First-principles data

SnNaAs in P6_3mc | DFT (r2SCAN) | formation energy: -0.42 eV/atom